Simulation summary

According to transition-state theory on rev-vdW-DF2//r²SCAN+rVV10 (no better than guessing on published processes), the initial uptake of (cyclopentadienyl)tris(dimethylamido)hafnium after the inhibitor bis(dimethylamino)dimethylsilane (100 Pa; a layer with a one-molecule gap in each cell wherever it stays) on Cu(111) (clean) vs. a-HfO2 (6.7 OH nm⁻²) (gas-phase precursor at a pressure of 10 Pa) (remark: this method missed its lab check on sticking probabilities; first steps on ideal surfaces, not a film's selectivity; one patch of a glass that a learned potential made; this approach missed its lab check on selectivity; uptake on Cu(111) may be too high; uptake on HfO2 is rough) has a log10 of the uptake rate on Cu(111) over that on HfO2 (150 °C) of 2.2, a log10 of the uptake rate on Cu(111) over that on HfO2 (250 °C) of 2.7 and a log10 of the uptake rate on Cu(111) over that on HfO2 (350 °C) of 3.0.